DFT results

[PBEsol ΔSCF on r2SCAN+rVV10 geometries] Si(110), with one H on each top Si atom, surface Si atom (bonded to 3 Si, and to O of the adsorbate; 0.2 Å above the adsorbate-free surface's top heavy atom) beside reacted RuO4 (split into HO3Ru (with H from the slab, on Si) and O (on Si)), coverage 0.80 per nm² (remark: its lab check passed, but had no case like this; other products may be lower): core-level Si 2p3/2 binding energy (from the vacuum level of the adsorbate-free surface, calibrated to one measured line) = 104.68 eV, core-level Si 2p3/2 binding-energy shift (relative to the substrate's own line) = 0.65 eV
[r2SCAN ΔSCF on r2SCAN+rVV10 geometries] SiO2(101) (α-cristobalite, single SiOH: 4.9 nm⁻²), Si atom (in C3H9O2Si; bonded to 2 O and C, and to O of the surface) of the adsorbed product of the step O-H* + SiMe(OMe)3 → O-SiMe(OMe)2* + MeOH, 0.61 nm⁻² coverage (remark: its lab check passed, but had no case like this; the product may have lower forms): core-level Si 2p3/2 binding energy (from the vacuum level of the adsorbate-free surface, calibrated to one measured line) = 108.15 eV, core-level Si 2p3/2 binding-energy shift (relative to the substrate's own line) = -0.49 eV, initial-state part of the Si 2p3/2 shift (relative to the substrate's own line) = -0.47 eV, final-state (screening) part of the Si 2p3/2 shift (relative to the substrate's own line) = -0.02 eV